Calculated properties

With mBEEF, we obtain for Ba2As5P in Cm an enthalpy of formation of -0.8 eV atom⁻¹.